Simulation summary

At the LDA level, ZrCu (P4/nmm) shows a mean atomic volume of 16.4 Å3/atom.